Task: estimate the r2SCAN meta-GGA result for a (100)-oriented Th3Ni3Ge4 surface in I-43d, cubic (without spin polarization).
Answer: γ_surf 1.32 J m⁻²

Task: estimate the r2SCAN meta-GGA result for Sr5Ta4O15 in P-3m1, trigonal.
Answer: mass per unit volume 7.27 g/cm³, signed distance to the hull of all other phases (positive above) 14 meV atom⁻¹ and energy of cohesion 6.79 eV/atom

Task: estimate the r2SCAN meta-GGA result for Zr4IrCu in I422, tetragonal.
Answer: elastic shear modulus 28 GPa and Young's modulus E 78 GPa

Q: What does r2SCAN+rVV10 give for the (10-11) surface of Li2BaMg2Ge2 in R-3m?
A: The γ_surf is 0.69 J m⁻².

Task: estimate the r2SCAN+rVV10 result for MgXe7I8F56 in C2/m.
Answer: average volume per atom 16.1 Å3/atom

Task: estimate the r2SCAN meta-GGA result for a sulfur interstitial (S_i) in SrMg8Ga4 in I4/mmm, tetragonal.
Answer: interstitial sulfur binding energy 2.29 eV, excess volume of the cell with one added S atom over the pristine cell 22.3 Å^3 and change in total magnetic moment of the cell on adding one S atom 0.00 μ_B

Task: estimate the r2SCAN meta-GGA result for TaBe2 in Fd-3m, cubic.
Answer: average volume per atom 11.5 Å3/atom

Task: estimate the r2SCANh result for Zn7In16VO32 in P-43m, cubic.
Answer: computed electronic band gap 0.00 eV

Task: estimate the r2SCAN meta-GGA result for ZrRhGe in Pnma, orthorhombic.
Answer: computed electronic band gap 0.00 eV

Q: What does r2SCAN+rVV10 give for a neutral missing silver atom (VAg) in AgAl3As2Te2 in P-4m2, tetragonal?
A: The net moment change per monovacancy (ΔM_vac) is 0.00 μ_B.

Task: estimate the r2SCAN+rVV10 result for Nb3As in P4_2/n, tetragonal.
Answer: net magnetic moment μ 0.00 μB per atom

Q: What does r2SCAN+rVV10 give for Hg6Tl2Te in C2/c, monoclinic?
A: The average volume per atom is 28.5 Å3/atom.